[r²SCAN] ScIrIn2 (Cmcm): mean Bader effective charge QB of Sc = 1.60 e, mean Bader effective charge QB of Ir = -1.79 e, mean Bader effective charge QB of In = 0.10 e
[r²SCAN+rVV10] hexagonal VCsAt3 (P63/mmc): E_hull = 0.0 meV/atom, ρ = 6.57 g/cm³, formation energy per atom including spin-orbit coupling = -0.884 eV per atom
[r²SCAN] orthorhombic PdRhB (Fdd2): stiffness coefficient c44 = 27.4 GPa, stiffness coefficient c55 = 130 GPa, stiffness coefficient c66 = 55.7 GPa
[r²SCAN] tetragonal PdIr2V2 (P4/mbm): total DOS at the Fermi energy calculated with SOC = 0.76 per eV per atom
[r²SCAN+rVV10] triclinic C12H8F3N3O (P-1): electron effective mass at 25° from the normal to the ac plane = 1.5 mₑ, electron effective mass at 13° from [01−1] = 4.7 mₑ, electron eff. mass (2° off the (100) normal) = 27 mₑ
[r²SCAN] monoclinic Cd3O2F2 (P21/c): CBM effective mass = 0.28 mₑ
[r²SCAN+rVV10] tetragonal ordered Ca4Sb0.5As2.5 (I-4): n(Sb 5s) per atom summed over filled states = 1.8, mean energy of the filled antimony 5s states measured from the Fermi level = -8.38 eV, n(Sb 5p) per atom summed over filled states = 4.6, mean energy of the filled antimony 5p states measured from the Fermi level = -1.38 eV, n(As 4s) per atom summed over filled states = 1.8, mean energy of the filled arsenic 4s states measured from the Fermi level = -9.42 eV
[r²SCAN] La5Pd5Cu2 (C2/m): n(Cu 3d) per atom summed over filled states = 9.7, mean energy of the filled copper 3d states measured from the Fermi level = -3.11 eV
[r²SCAN+U shifted to the HSE06 gap] triclinic Fe3Na7O8 (P-1): long-wavelength refractive index = 1.76, high-frequency dielectric constant ε∞ = 3.11, n at 589 nm = 1.82, Δn (long-wavelength limit) = 0.048, birefringence (λ = 589 nm) = 0.054, Vd = 19
[r²SCAN] cubic Cs2Ba2C3O9 (I213): G = 15.3 GPa, modulus of elasticity in tension = 40.8 GPa, Poisson's ratio ν = 0.33, ρ = 4.30 g/cm³, bulk modulus −V(∂P/∂V) = 40.9 GPa, AU = 0.67
[r²SCAN+rVV10] hexagonal Bi2GaLa (P6/mmm): stiffness coefficient c11 = 99.9 GPa, stiffness coefficient c12 = 36.7 GPa, stiffness coefficient c13 = 36.8 GPa, stiffness coefficient c33 = 111 GPa, stiffness coefficient c44 = 37.6 GPa
[r²SCAN+rVV10] triclinic C20H18CoN6O10 (P-1): n(N 2p) per atom summed over filled states = 3.5, VBM-referenced center of mass of the occupied N 2p partial DOS = -5.64 eV, n(H 1s) per atom summed over filled states = 0.6, VBM-referenced center of mass of the occupied H 1s partial DOS = -7.68 eV